| Compound | Symmetry | Case | Functional | Result |
|---|---|---|---|---|
| In3Al2GaSe4Te2 | - | sheet, +3% uniaxial strain along a shortest lattice vector | GGA-PBEsol | energy relative to the unstrained structure 4.821 meV per atom; in-plane uniaxial stress (+ tensile, − compressive) 1.506 N/m |
| Ga3As2Sb | Imm2 | - | GGA-PBE | average volume per atom 25.7 Å³/atom |